rev-vdW-DF2 gives solid Bi(iPr)3 (molecular crystal, space group Pc, 2 formula units per primitive cell) (remark: the crystal's vibrations may need more k-points) a lowest optical phonon wavenumber at Γ of 25 cm-1.
r2SCAN+rVV10 gives sphalerite-type Al₀.₆₇Sc₀.₃₃N with Ca and Ti occupying 2.08% and 2.08% of the cation sublattice, respectively (stress-free, one quasi-random Al30Sc16TiCaN48 cell) a volume per cation site of 23.60 Å³.